crystal; space group; case; functional; remark; electron effective mass [m_e]
ZnSr2TeO6; C2/m; +1.5% (001) biaxial strain; PBE+D3; -; 0.38
α-B2O3; -; -; PW91; -; 1.64
ZrTiO4; Pmn21; -0.5% biaxial strain in the (001) plane; GGA-PBE; doubtful; 1.66
PbTeO3; P21/m; -; GGA-PBEsol; doubtful; 0.78